Calculated properties

At the ωB97M-V/SMD//B3LYP-D4 level, Ge–Sn bond cleavage in Ge(OH)₃-SnH₃ (a cluster model of GeSn) by F⁻ in aqueous solution (extra explicit waters: 3, etchant: 1 M, mechanism: associative) (remark: this method missed its lab check) shows a ΔG(separated reactants → reactant complex) at 25 °C of 29.5 kJ mol⁻¹, a Gibbs free energy change at 25 °C from the separated reactants to transition state 1 (Ge-F bond-forming step) of 43.9 kJ mol⁻¹, a Gibbs free energy of the first intermediate (adduct) relative to the separated reactants at 25 °C of 37.6 kJ mol⁻¹, a Gibbs free energy of TS2 (Ge–Sn bond cleavage) relative to the separated reactants at 25 °C of 96.3 kJ mol⁻¹, a ΔG(IM2) relative to isolated reactants (bond cleaved, new group on central atom, T = 25 °C) of 92.6 kJ mol⁻¹ and a relative Gibbs energy of the third transition state (Ge-O bond formation, 25 °C, separated reactants = 0) of 97.9 kJ mol⁻¹.

At the B2GP-PLYP-D3(BJ)//ωB97X-D3(BJ) level, the gas-phase dissociative electron attachment e⁻ + GaMe2(OtBu) → GaMe(OtBu) + CH3⁻ (remark: not checked against measurements) shows a thermochemical threshold E_th(0 K) of 3.14 eV.

At the RPBE//rev-vdW-DF2 level, cyclo[CH(O)CH2CH2CHCHCH] adsorbed on Ru(0001) (remark: the same calculation in rev-vdW-DF2 missed its lab check) shows an energy of formation from H₂O(g), CH₄(g) and H₂(g) of 7.05 eV.

At the B3LYP-D4/C-PCM level, the breaking of the In-N bond in a cluster model of InN, In(OH)₂(H₂O)-NHIn(OH)₂(H₂O), by HF with H₃O⁺ participation in the aqueous phase (pathway with the new ligand coordinating to the metal first, 3 additional explicit waters, preformed etchant complex at 1 mol/L) (remark: this method missed its lab check; the metal has fewer neighbors than in many solids, so may react far more easily than its film; the metal may hold too few waters; ωB97M-V's barriers on metals are below measured ones; forms with a further bridge, which can be much lower, were left out) shows a free energy rise between the two structures that determine the ωB97M-V barrier (25 °C) of 68.7 kJ mol⁻¹.

At the DFT (r2SCAN) level, the Sc vacancy on Al-terminated C15 Al2Sc(111) (ideal cut, lowest-energy termination) (remark: not checked against measurements) shows an effective energy of formation at 300 °C with respect to the bulk stoichiometric crystal of 2.57 eV.

At the ωB97M-V//r2SCAN+rVV10 level, the etch step CHF3(g) → CF2 (near the surface, with no covalent bond to it) + F (on 1 Al) + H (on 1 O) (CHF3 breaking its C-F bond) on clean α-Al₂O₃(0001) surface (1.37 nm² surface cell) (remark: not checked against measurements) shows an adsorption energy of the unreacted molecule (negative = exothermic) of -0.81 eV and a reaction energy relative to the separated reactants of -0.23 eV.

At the TASK on r2SCAN geometries level, the embedded four-layer slab with cubic stacking on (0001) in AlN (P6₃mc) (both boundaries taken together, periodic images 55 Å apart) (remark: not checked against measurements) shows a calculated BGN of 1.342 eV, a valence band edge shift with respect to the perfect crystal of 0.226 eV and a CBM shift relative to the perfect crystal of -1.116 eV.

According to r2SCAN+rVV10 with PBEsol's Born charges and ε∞, TiO₂ (anatase, 16 f.u.) with Ti partially replaced by 2 Ga and 1 W (lowest-energy config. found, stress = 0, SG P-4m2, ideal anatase axes, a ≤ b, single domain, const. strain, T = 0 K) (remark: this method missed its lab check) has a large-signal permittivity along b over ±1 MV/cm of 47.0, an induced polarization ΔP along b at E = 1 MV/cm of 4.07 μC/cm² and a volumetric capacitive energy density at 1 MV cm⁻¹ along b of 2.02 J/cm³.

At the scalar-relativistic r2SCAN level, a pair of neutral Zn and Cs atoms in vacuum (minimum-energy electronic state among those found) shows an energy of the next electron configuration found above the lowest at 3.25 Å separation of 0.27 eV, an energy of the next electron configuration found above the lowest at 3.5 Å separation of 0.45 eV and an energy of the next electron configuration found above the lowest at 3.75 Å separation of 0.60 eV.

According to transition-state theory on ωB97M-V//PBE0-D3(BJ) with Lindemann falloff, the gas-phase reaction Hf(CH3O)(MeCp)2(CH3) → Hf(cyclo[C(CH2)CHCHCHCH])(MeCp)(CH3) + CH3OH (remark: this method missed its lab check on main-group rates; the saddle lies below the separated products) has a log10 of the pressure-dependent rate constant in s⁻¹ at 300 °C and 100 Pa of N₂ of -6.3.

According to DFT (r2SCAN), an O atom (bonded to 4 In; 3.29 Å from the defect) at an O vacancy holding one H (charge -1; as H on metal; the missing O was bonded to 3 In and 1 Zn; nearest metals In at 1.7 Å, Zn at 2.1 Å, In at 2.5 Å, In at 2.6 Å and In at 3.4 Å) in a-InGaZnO (In:Ga:Zn = 5:1:3) (remark: not checked against measurements; a learned potential made the glass; it may ionize in a larger cell; metals trap two of the electrons, and in HSE06 such forms are almost never as stable as charge +1; without the cell's charged background, about 0.2 eV higher per unit of positive charge; with the core hole its sign may differ) has an initial-state ΔBE(O 1s) vs. the O mean in the defect-free film of 0.06 eV and an O 1s binding energy shift without final-state effects, relative to the same atom in the absence of the defect of -0.18 eV.

According to HSE06+rVV10 on r2SCAN+rVV10 geometries, one Sb atom on suspended single-layer 1H-WS₂ with two vertically aligned S vacancies, one per face (remark: the same calculation in r2SCAN+rVV10 missed its lab check) has a saddle-point energy for passing through, measured from the free-atom limit of 0.93 eV and an E_TS for penetration vs. adatom on the pristine sheet of 1.21 eV.

At the HSE06 on r2SCAN geometries level, an O atom (bonded to 4 In at 2.03 to 2.31 Å) in amorphous In2O3 (defect-free, quenched sample 2) (remark: such values missed their lab check; a learned potential made the glass) shows a ¹⁷O C_Q of 2.09 MHz.

According to ωB97M-V//r2SCAN+rVV10, the etch step HF(g) → F (on 1 Hf) + H (on 1 O) (HF splitting its H-F bond, starting over Hf and O) on amorphous HfO₂ surface with 6.7 OH nm⁻² (1.19 nm² surface cell) (remark: not checked against measurements; one patch of a glass that a learned potential made) has an adsorption energy of the unreacted molecule (negative = exothermic) of -0.79 eV and a reaction energy relative to the separated reactants of -1.00 eV.

At the DFT (r2SCAN) level, an In atom (bonded to 6 O; 3.37 Å from the defect) at an O vacancy holding one H (charge -1; as H on metal; the missing O was bonded to 1 In, 1 Ga and 1 Zn; nearest metals Zn at 1.8 Å, In at 2.4 Å, Ga at 2.8 Å, In at 2.9 Å and Zn at 3.0 Å) in low-density amorphous structure of InGaZnO₄ at 5.53 grams per cubic centimetre (remark: such values missed their lab check, which had only other elements; a learned potential made the glass; metals trap two of the electrons, and in HSE06 such forms are almost never as stable as charge +1; includes a lasting rearrangement of the glass) shows a quadrupole coupling constant C_Q of ¹¹⁵In of -160 MHz and an EFG tensor asymmetry of 0.09.

According to transition-state theory on rev-vdW-DF2//r2SCAN+rVV10, the reaction Mg(C5H5)2(g) + H* → MgC5H5* + C5H6(g) (exchange with a surface group; the molecule's C atom bonds to the surface group's H atom, and the rest of the molecule stays on the surface) at a surface P atom on H-terminated InP(001)-(2×2) (every dimer bearing a single H, lateral cell area of 1.39 nm²) (remark: not checked against measurements; the products lie above the transition state) has a log10(k/s⁻¹) from the adsorbed state at 400 °C of 8.4, a log10(k/s⁻¹) from the adsorbed state at 550 °C of 9.2 and a log10(k/s⁻¹) from the adsorbed state at 700 °C of 9.7.